{"compound": "BeCd3S2Se2", "space_group": "R3m", "method": "r²SCAN+rVV10", "volume [A^3/atom]": 23.8}
{"compound": "Nb2Co3Rh3", "space_group": "No. 69", "method": "DFT-PBEsol", "volume [A^3/atom]": 13.0}
{"compound": "CuHg2InTe4", "space_group": "No. 8", "system": "(010) biaxial strain, ε = +3.6%", "method": "vdW-DF", "volume [A^3/atom]": 38.0}
{"compound": "TaRh2Al", "space_group": "No. 123", "method": "r²SCAN+rVV10", "volume [A^3/atom]": 14.3}
{"compound": "Sc7AlN8", "space_group": "P4/mmm", "method": "SG4", "volume [A^3/atom]": 10.9}
{"compound": "In2GaAl2As5", "space_group": "I-4m2", "method": "r²SCAN+D3(BJ)", "volume [A^3/atom]": 24.6}
{"compound": "InGa3Al4Sb8", "space_group": "R3m", "method": "DFT-HSE06", "volume [A^3/atom]": 29.9}
{"compound": "CaRuPtSi2", "space_group": "No. 119", "method": "optB86b-vdW", "volume [A^3/atom]": 16.9}
{"compound": "ordered SnS0.4Se0.6", "space_group": "No. 166", "method": "PET-OMAD-S (machine-learned potential)", "volume [A^3/atom]": 25.2}
{"compound": "InAl2PSb2", "space_group": "No. 8", "method": "DFT-r2SCAN", "volume [A^3/atom]": 28.1}
{"compound": "Cd3Zn2S3Se2", "space_group": "R3m", "method": "PET-OMat-S (machine-learned potential)", "volume [A^3/atom]": 25.1}
{"compound": "Ca2C4N4SeS3", "space_group": "No. 1", "method": "DFT-HSE06", "volume [A^3/atom]": 18.2}